Computed values

crystal & case & theory & remark & work function difference (coated minus uncoated) [eV] \\
\hline
bare (111)-oriented copper surface & ordered monolayer of the thiol C11H25NS (R-SH → RS* + ½ H2, R = 11-aminoundecyl), 5.21 molecules per nm², 2 per cell & BEEF-vdW on rev-vdW-DF2 geometries & this kind of calculation missed its lab check; without the metal adatoms that real thiolates bind; such changes were mostly too negative & -0.85 \\